gaseous W(NH2)3 (name: triamidotungsten) was studied in ωB97X-D3(BJ), where its tungsten–nitrogen distance (centre to ligand) equals 1.970 Å and its ∠N–W–N equals 120 °.